Crystal  Symmetry  System  Theory  Remark  Result  experimental value
zirconium nitride (ZrN)  P6_3/mmc, no. 194  (10-10) slab, 8.2 Å film  GGA-PBEsol  -  E_vac − E_F 3.43 eV  ZrN (Fm-3m): work function = 3.9 eV
palladium titanium molybdenum selenide (PdTiMoSe6)  Cm, no. 8  free-standing 2D crystal, 2 layers  PBE+D3(BJ)  doubtful  E_vac − E_F 5.16 eV  -
HfSeTe  P3m1  neutral Se vacancy, 27-atom cell, from the pure elements  rev-vdW-DF2  -  defect formation energy 3.80 eV  -
iron nickel boride (FeNiB2)  P2_1/m, no. 11  (010) slab, 7.5 Å film  GGA-PBE  doubtful  VBM depth below vacuum 5.30 eV  -